Crystal & Case & Functional & Remark & Result \\
\hline
amorphous SiO$_2$ surface with an OH density of 4.1 nm⁻² & reaction O-H* + (O)2InMe* → (O)3In* + CH4 (later ligand exchange; following O-H* + InMe3 → O-InMe2* + CH4 and then O-H* + O-InMe2* → (O)2InMe* + CH4; the grafted In is bonded to two O of the surface), A = 1.45 nm² per surface cell & transition-state theory on RPBE//r²SCAN+rVV10 & r2SCAN+rVV10 missed its lab check on barriers; may be largely strain; one patch of a glass that a learned potential made & log10 of the rate constant of crossing the barrier in s⁻¹ (from the start of the path, 100 °C) -5.8; log10 of the rate constant of crossing the barrier in s⁻¹ (from the start of the path, 200 °C) -2.0; log10 of the rate constant of crossing the barrier in s⁻¹ (from the start of the path, 300 °C) 0.5; log10 of the rate constant of crossing the barrier in s⁻¹ (from the start of the path, 400 °C) 2.3 \\
hydrogen-passivated silicon (110) surface outside the reaction site & reaction GeH3* + H* → GeH2* + H2(g) (elimination from an adsorbed fragment; the group's H leaves with the other site's H) at two bonded surface atoms (Si-GeH3 and Si-H), A = 1.25 nm² per surface cell & transition-state theory on HSE06-D3(BJ)//r²SCAN+rVV10 with a ωB97M-V cluster correction & not checked against measurements; may be too high, as the path was followed without spin & log10 of the rate constant of crossing the barrier in s⁻¹ (400 °C) -6.9; log10 of the rate constant of crossing the barrier in s⁻¹ (600 °C) -2.3; log10 of the rate constant of crossing the barrier in s⁻¹ (800 °C) 0.6; log10 of the rate constant of crossing the barrier in s⁻¹ (1000 °C) 2.6 \\
Si(001)-2×1 surface with a single subsurface Ge atom beneath the reactive site, otherwise clean & reaction PH2* → PH* + H* (decomposition of an adsorbed fragment; the group's H moves to a surface Si atom that is two bonds from its site, and its P atom bonds to a surface Si atom that is bonded to its site) at the two atoms of one dimer (Si-PH2 and Si-H), A = 2.36 nm² per surface cell & transition-state theory on HSE06-D3(BJ)//r²SCAN+rVV10 & r2SCAN+rVV10 missed its lab check on barriers; a bare dimer is flat rather than buckled in some state & log10 of the rate constant of crossing the barrier in s⁻¹ (400 °C) 5.7; log10 of the rate constant of crossing the barrier in s⁻¹ (600 °C) 7.3; log10 of the rate constant of crossing the barrier in s⁻¹ (800 °C) 8.3; log10 of the rate constant of crossing the barrier in s⁻¹ (1000 °C) 9.0 \\
bare β-Si3N4(0001) & etch step CH3F(g) → CH3 (on 1 N) + F (on 1 Si) (CH3F breaking its C-F bond), 1.50 nm² cell & transition-state theory on r²SCAN+rVV10 & not checked against measurements; a lower path may exist; the surface is metastable, as it has a lower form & log10 of the rate constant of crossing the barrier in s⁻¹ (from the adsorbed state, 25 °C) 2.1; log10 of the rate constant of crossing the barrier in s⁻¹ (from the adsorbed state, 250 °C) 6.6; log10 of the rate constant of crossing the barrier in s⁻¹ (from the adsorbed state, 600 °C) 9.0 \\
bare Ge(001)-2×1 surface & reaction C (second layer) + Ge (top layer) → C (top layer) + Ge (second layer) (direct exchange between the top two layers; the two bonded atoms swap places directly, with no adatom or vacancy to help), A = 2.56 nm² per surface cell & transition-state theory on RPBE//r²SCAN+rVV10 & not checked against measurements & log10 of the rate constant of crossing the barrier in s⁻¹ (300 °C) -3.0; log10 of the rate constant of crossing the barrier in s⁻¹ (400 °C) -0.6; log10 of the rate constant of crossing the barrier in s⁻¹ (500 °C) 1.2 \\
clean AlAs(110) & reaction Be (adatom) + Al (top layer) → Be (top layer) + Al (adatom) (an adatom's exchange into the top layer), 1.36 nm² cell & transition-state theory on RPBE//r²SCAN+rVV10 & not checked against measurements & log10 of the rate constant of crossing the barrier in s⁻¹ (400 °C) 9.8; log10 of the rate constant of crossing the barrier in s⁻¹ (550 °C) 10.3; log10 of the rate constant of crossing the barrier in s⁻¹ (700 °C) 10.7 \\
Ge(001)-(2×1):H surface, apart from the reacting sites & reaction GeH3* + H* → GeH2* + H2(g) (elimination from an adsorbed fragment; the group's H leaves with the other site's H) at the two atoms of one dimer (Ge-GeH3 and Ge-H), A = 2.56 nm² per surface cell & transition-state theory on r²SCAN+rVV10 & not checked against measurements; a lower path may exist; may be too high, as the path was followed without spin & log10 of the rate constant of crossing the barrier in s⁻¹ (300 °C) -4.0; log10 of the rate constant of crossing the barrier in s⁻¹ (400 °C) -1.3; log10 of the rate constant of crossing the barrier in s⁻¹ (500 °C) 0.8 \\